Task: estimate the DFT (r2SCAN) result for the trigonal GaGe2Te (0001) surface (P-3m1, No. 164).
Answer: ionisation energy 4.97 eV

Q: What does DFT (r2SCAN) give for the (001) surface of BaCO3 (Cmcm)?
A: The ionisation energy is 5.04 eV.

Q: What does DFT (r2SCAN) give for the NaCl-type MgSe (100) surface?
A: The ionisation energy is 5.52 eV.

Q: What does DFT (r2SCAN) give for the rhombohedral ZnZrN2 (10-14) surface (R-3m, No. 166)?
A: The ionisation energy is 4.31 eV.

Task: estimate the r²SCAN+rVV10 result for the rhombohedral NaCd2InS4 (10-11) surface (R32, No. 155).
Answer: ionisation energy 5.69 eV

Task: estimate the DFT (r2SCAN) result for the tetragonal Sr3SiO5 (100) surface (P4/ncc, No. 130).
Answer: ionisation energy 3.57 eV

Task: estimate the r²SCAN+rVV10 result for the antifluorite Rb2Te (111) surface (Fm-3m, No. 225).
Answer: ionisation energy 3.43 eV
When Rb2Te (phase not stated) is measured, the ionisation energy is 3.7 eV (photoemission threshold).

Q: What does DFT (r2SCAN) give for the cubic BeO (110) surface (Pa-3, No. 205)?
A: The ionisation energy is 7.56 eV.